- YSc₂InN₄ (Cmmm, No. 65), cadmium-on-indium substitution (Cd_In), 1 in 6: r2SCAN substitutional energy 1.91 eV
- LiF₂H (R3̄m, No. 166), oxygen-on-fluorine substitution (O_F), 1 in 16: r2SCAN substitutional energy 4.25 eV